* monoclinic HfO2 (P21/c), In on Hf's site next to interstitial H, charge -1, spin 1/2, about C1 symmetry, nucleus: Hf with 7 O at 2.05 to 2.23 Å, 3.35 Å from the atom with the most spin: DD-PBE0 on HSE06 geometries (remark: hardly checked against measurements for such a metal; this charge is never the stable one; the orbital term is left out, and may be large; the isotropic part lacks core polarization) A$_{iso}$(¹⁷⁷Hf) 18.2 MHz, ¹⁷⁷Hf dipolar HFC A$_{dip}$ (A∥ = A$_{iso}$ + 2A_dip) -0.92 MHz